DFT results

Compound	Symmetry	Theory	Electronic permittivity by r2SCAN	experiment
Mg5CdS6	C2/m, monoclinic	r²SCAN	5.28	-
CsVWO6	Cc, monoclinic	r²SCAN	4.99	-
B2AsP	I-42d, tetragonal	r²SCAN	9.13	-
CeZr2GeO8	I-42m	r²SCAN	5.39	-
sodium tantalate	R3c, rhombohedral	r²SCAN	4.60	-
Tl3VO4	Imm2	r²SCAN	5.49	-
SeO2	P63/m	r²SCAN	3.46	-
wurtzite gallium arsenide	P63mc, hexagonal	r²SCAN	11.07	GaAs (F-43m): electronic permittivity 10.9 (used at 9-11 um)
MgGeP2	I-42d	r²SCAN	8.36	-
TaCoSi	F-43m, cubic	r²SCAN	17.98	-
KHgAuSnTe4	C2, monoclinic	r²SCAN	7.99	-
sodium pentasulfide	Pnma, orthorhombic	r²SCAN	4.15	-
Mg3GeSb4(BF4)4F18	R3, rhombohedral	r²SCAN	2.22	-
ScSbO4	P21/c, monoclinic	r²SCAN	4.17	-
ordered In0.4Al0.6Sb	C2, monoclinic	r²SCAN	11.57	-
Ca7Pb6La2Ge6Si3O34	Pm	r²SCAN	3.60	-